## Ir2S3 (space group Pbcn)
r2SCAN+rVV10 results
modulus of rigidity (G): 108 GPa
Young's modulus E: 275 GPa

## V₂Al (space group Fmmm)
r2SCAN results
modulus of rigidity (G): 74 GPa
Young's modulus E: 183 GPa

## MgPd₅Te (space group P4/mmm)
PBEsol results
modulus of rigidity (G): 55 GPa
Young's modulus E: 146 GPa

## Cd3MnTe4 (space group Pmm2)
r2SCAN+rVV10 results
modulus of rigidity (G): 13 GPa
Young's modulus E: 36 GPa

## ordered TiSe₁.₅S₁.₅ (space group Pm)
r2SCAN+rVV10 results
modulus of rigidity (G): 21 GPa
Young's modulus E: 54 GPa

## TiNb₂C₃ (space group C2/m)
r2SCAN+rVV10 results
modulus of rigidity (G): 215 GPa
Young's modulus E: 521 GPa

## La3Cu2 (space group C2/m)
r2SCAN results
modulus of rigidity (G): 11 GPa
Young's modulus E: 31 GPa

## ordered ZnTe₀.₈S₀.₂ (space group Imm2)
r2SCAN+rVV10 results
modulus of rigidity (G): 27 GPa
Young's modulus E: 69 GPa